DFT results

Compound, Theory, Remark, Thermodynamic threshold energy at 0 K [eV]
neutral loss of CO on electron ionization of gaseous MoCl(CO)3 (products: MoCl(CO)2⁺ + CO + 2 e⁻), PBE0-D3(BJ)//ωB97X-D3(BJ), not checked against measurements; a ground state's spin is unsure, 9.91
gas-phase dissociative ionization e⁻ + SnMe(CF3) → Sn(CF3) + CH3⁺ + 2 e⁻, B2GP-PLYP-D3(BJ)//ωB97X-D3(BJ), not checked against measurements, 12.15